Calculated properties

crystal	space group	case	functional	result
Na3POS3	Cmc21	-	r²SCAN	electron Fröhlich coupling constant 2.98; e⁻ polaron binding energy 100 meV; electron effective mass including polaronic renormalisation 1.2 mₑ; effective LO phonon energy ħω_LO 32 meV
Cu2HgS3SeSn	No. 8	for T = 300 K	r²SCAN	κ_L,a 1.9 W/m·K; κ_L,b 2.0 W/m·K; c-axis lattice thermal conductivity 1.6 W/m·K
AgAlMg2S4	No. 121	-	r²SCAN	square root of the c-axis mean-square displacement (MSD) of Ag at 298 K 0.172 Å; rms displacement of Ag perpendicular to c at 298 K 0.149 Å; square root of the c-axis mean-square displacement (MSD) of Mg at 298 K 0.117 Å; rms displacement of Mg perpendicular to c at 298 K 0.112 Å; square root of the c-axis mean-square displacement (MSD) of Al at 298 K 0.096 Å; rms displacement of Al perpendicular to c at 298 K 0.099 Å
AuIn3O6	No. 2	for T = 300 K	r²SCAN	frequency below which phonons contribute 50% of κ_L in 100 nm grains 85 cm^-1; frequency below which phonons contribute 90% of κ_L in 100 nm grains 232 cm^-1
OSc2Se2	No. 12	for T = 300 K	r²SCAN	frequency below which phonons contribute 50% of κ_L in 100 nm grains 85 cm^-1; frequency below which phonons contribute 90% of κ_L in 100 nm grains 199 cm^-1
γ-CMo	No. 187	-	r²SCAN	1D u_rms(Mo) at 298 K 0.038 Å; 1D u_rms(C) at 298 K 0.056 Å
MoO3	P63	at 300 K	r²SCAN	a-axis κ_ph within one 100 nm crystallite 4.6 W/m·K; single-grain lattice thermal conductivity κ_l (b axis, 100 nm grain) 4.6 W/m·K; grain-interior phonon thermal conductivity parallel to c at 100 nm grain size 6.2 W/m·K
InN4PZn2	No. 31	-	r²SCAN	RMS atomic displacement (Zn, a axis, 298 K) 0.073 Å; rms vibrational amplitude of Zn in the b direction at 298 K 0.069 Å; square root of the c-axis mean-square displacement (MSD) of Zn at 298 K 0.071 Å; RMS atomic displacement (In, a axis, 298 K) 0.063 Å; rms vibrational amplitude of In in the b direction at 298 K 0.068 Å; square root of the c-axis mean-square displacement (MSD) of In at 298 K 0.067 Å